[MACE-MPA-0+D3(BJ) (machine-learned potential)] LiBa3SrBi3O12 (R-3m) (remark: doubtful: the cell and its end members may not have kept one structure): ΔE_mix vs. Im-3m LiBa4Bi3O12 and Im-3m LiSr4Bi3O12 = -0.778 meV atom⁻¹
[DFT-PBEsol] LiBa2Sr2Bi3O12 (Fmmm) (remark: doubtful: the cell and its end members may not have kept one structure): ΔE_mix vs. Im-3m LiBa4Bi3O12 and Im-3m LiSr4Bi3O12 = 0.495 meV atom⁻¹
[r2SCAN0] LiBaSr3Bi3O12 (R-3m) (remark: doubtful: it includes the strain energy of another functional's geometry): ΔE_mix vs. Im-3m LiBa4Bi3O12 and Im-3m LiSr4Bi3O12 = 0.824 meV atom⁻¹